DFT results

Calculations on TiGe₂O₆ (C222) with rSCAN (remark: doubtful: it includes the strain energy of another functional's geometry) yield a mixing enthalpy with respect to P6222 TiO₂ and P6222 GeO₂ of -17.16 meV atom⁻¹.